r2SCAN+U run on Mn2HF3 (P21/c) finished: net magnetization = 0.00 μ_B/atom
DD-RSH-CAM with spin-orbit coupling run on Rb2SnTe4 (Pnma) finished: calculated bandgap difference (lowest direct − fundamental, DD-RSH-CAM) = 0.14 eV
HSE06 run on C3LiN15Na8 (R3m, no. 160) finished: calculated minimum direct band gap = 4.17 eV
r2SCAN run on Li4O5U (I4/m, no. 87) finished: maximum zone-center phonon frequency without the nonanalytic correction = 717 cm⁻¹, fraction of the total IR intensity in the strongest line = 30 %, IR intensity of the strongest mode = 2348 km/mol per formula unit, ΣI_IR/V (all modes) = 78.16 km/mol per Å³, strongest IR peak wavenumber = 585 cm⁻¹
HSE06 run on Be3P2 (triberyllium diphosphide) (P213, no. 198) finished: calculated energy band gap = 1.66 eV
r2SCAN run on Nd6O12W (R-3, no. 148) finished: rigidity modulus = 62 GPa, E-modulus = 163 GPa
r2SCAN, with independent particles run on MoReSi2 (P-6m2, no. 187) finished: imaginary part of the film's refractive index at 193 nm = 2.61, film refractive index at 193 nm = 2.83, thickness for OD 3 at 193 nm = 39 nm
PBEsol run on YCuZn4 (P-6m2) finished: mean atomic volume = 15.7 Å³/atom
r2SCAN run on AsCdPd (F-43m, no. 216), (3 1 1) surface (remark: perhaps lowered by a distortion) finished: surface formation energy = 0.69 J/m2
PBEsol run on Al3GeMgN5 (P21, no. 4), (1 0 0) surface finished: surface formation energy = 2.05 J/m2
r2SCAN run on Hf4Ta8Sb3As (Cm) finished: mean atomic volume = 19.4 Å³/atom
r2SCAN run on PtSi2 (Fm-3m, no. 225), (2 1 0) surface finished: surface formation energy = 1.02 J/m2
HSE06 run on Ga3O12Rh5 (R3, no. 146) finished: calculated minimum direct band gap = 3.23 eV
r2SCAN run on CsKPdC2 (C2/m) finished: formation energy per atom = -0.05 eV atom⁻¹
HSE06 run on CdGeN2 (cadmium germanium nitride) (I-42d, no. 122) finished: formation energy per atom = 0.02 eV atom⁻¹
PBEsol, with the gap widened to HSE06's run on NaSbTe2 (R-3m, no. 166), carriers: electrons finished: ion-clamped dielectric constant (Eg increased to the HSE06 value) = 14.7, ε_static (Eg widened to the HSE06 value) = 54.5
r2SCAN run on As3CaCuTeTh2 (C2, no. 5) finished: B0 = 65 GPa
r2SCAN+rVV10 run on SnSbSe (P3m1) finished: B0 = 36 GPa
vdW-DF3-opt2 run on ScTeSe4 (C2/m) finished: net magnetization = 0.00 μ_B/atom
r2SCAN run on Cu3S6Sc2Y (P31m, no. 157) finished: rigidity modulus = 39 GPa, E-modulus = 103 GPa
r2SCAN run on La10S10Se9 (P-4, no. 81) finished: mass density = 5.55 g/cm3, formation energy ΔEcp relative to the most competing phases = -3 meV/atom, atomization energy per atom = 5.33 eV atom⁻¹
r2SCAN run on Al2CrNi (P4/mmm, no. 123) finished: percentage of the positive CTE contribution offset by negative-Grüneisen modes at room temperature (r2SCAN) = 0.00 %, fully quasi-harmonic mean linear thermal expansivity at room temperature computed with r2SCAN = 12.9 ppm/K
r2SCAN run on PdPtBe4 (F-43m) finished: formation energy per atom = -0.46 eV atom⁻¹
r2SCAN+rVV10 run on Bi2MgSr2 (Cmc21, no. 36) finished: rigidity modulus = 19 GPa, E-modulus = 47 GPa
strained cells' levels (r2SCAN, without spin-orbit coupling) run on beta-iron tetraphosphide finished: valence-band deformation potential = 1.1 eV
PBEsol run on Al11Cu5Li16 (F-43m, no. 216) finished: net magnetization = 0.00 μ_B/atom
HSE06 run on SrPbTi2O6 (I4mm) finished: calculated minimum direct band gap = 3.57 eV, calculated Eg (with SOC) = 3.17 eV [measured: Pb0.5Sr0.5TiO3 (alloy): optical gap 3.55 eV (film)]
r2SCAN run on Ca2Cu (Pnma, no. 62) finished: lowest principal value of ρe-ph at room temperature from r2SCAN with any correction for spin-orbit interaction = 15.38 micro-ohm cm
r2SCAN run on FLi4NO3U (Cm, no. 8) finished: mean atomic volume = 10.4 Å³/atom
HSE06+D3 run on AuCdCuSiTe4 (I-4, no. 82) finished: calculated minimum direct band gap = 1.08 eV, mass density = 6.76 g/cm3
r2SCAN run on Ba4Sn19Zn4 (I-43m, no. 217) finished: formation energy per atom = -0.33 eV atom⁻¹
r2SCAN run on Pb2Sr (P-3m1, no. 164) finished: rigidity modulus = 16 GPa, E-modulus = 41 GPa